crystal & case & theory & remark & lower limit of log10 of the uptake rate on Pt(111) over that on SiO2 (250 °C) & upper limit of log10 of the uptake rate on Pt(111) over that on SiO2 (250 °C) \\
\hline
bare Pt(111) versus amorphous SiO2 with 4.1 OH per nm² & initial uptake of HfCl4 after the inhibitor (dimethylamino)trimethylsilane (100 Pa; a full layer wherever it stays), precursor at 10 Pa & transition-state theory on r2SCAN+rVV10 (no better than guessing on published processes) & this method missed its lab check on sticking probabilities; first steps on ideal surfaces, not a film's selectivity; one patch of a glass that a learned potential made; the limits are for a further step that takes 1 s or no time; the slab has a lower form; this approach missed its lab check on selectivity; uptake on Pt(111) is rough; uptake on SiO2 may be too high & 7.2 & 8.6 \\